According to HSE06-D3(BJ)//r2SCAN+rVV10, the reaction O-InMe2* + H2O → O-InMe(OH)* + CH4 (co-reactant's ligand exchange; following O-H* + InMe3 → O-InMe2* + CH4; the grafted In is bonded to one O and one OH of the surface) on hydroxylated (101) surface of α-cristobalite SiO2, 4.9 OH nm⁻², all single silanols (in-plane supercell area 1.63 nm²) (remark: not checked against measurements) has an adsorption energy before reaction, E(adsorbed) − E(separated) of -0.78 eV, a reaction energy ΔE, separated reactants → separated products of -0.87 eV, an energy of reaction from isolated reactants to adsorbed products, before any product desorbs of -1.07 eV and an energy of desorption of the gaseous product of 0.19 eV.
At the r2SCAN+rVV10 level, the etch step (*Ge)2(*SiH)SiH + H2O2(g) → (*Ge)(*SiH)SiH(OH) + *Ge(OH) (H2O2 breaking the Si-Ge back bond; Ge in place of two of the site's Si neighbours) on Si(100)-(2×1), with one H on each dimer atom (1.18 nm² cell) (remark: not checked against measurements) shows an E_ads of the reactant prior to reaction (more negative = stronger binding) of -0.31 eV, a reaction energy from the separated reactants to the product of -3.49 eV and a reaction energy relative to the separated reactants, at the most favorable site found of -3.73 eV.